Computed values

1. BaCaZr2O6 (space group Fm-3m): DFT-r2SCAN density 5.255 g/cc, average distance from each atom to its closest neighbor 2.253 Å, lattice parameter a 8.321 Å, mean bond length between the Zr site and its 6 nearest neighbours 2.080 Å
2. B2 CuPd, -2% biaxial strain in the (001) plane: DFT-PBEsol density 10.90 g/cc, average distance from each atom to its closest neighbor 2.564 Å, shortest Pd–neighbor distance in the first coordination shell 2.564 Å, distance from Pd to its farthest first-shell neighbor 2.564 Å, out-of-plane strain ε⊥ for the (001) orientation 3.659 %